Simulation summary

Zr5Ga3 (#193), He interstitial defect by DFT (r2SCAN) → Eb of one added He atom -1.77 eV, change in cell volume induced by one extra helium atom 5.0 Å^3, total magnetic moment of the cell with one extra He atom relative to the pristine cell -0.16 μ_B
Ag2AuGe (#59) by RPBE (remark: on (100)) → potential of zero charge (RPBE) -0.28 V, double-layer capacitance (RPBE) 15.5 μF/cm²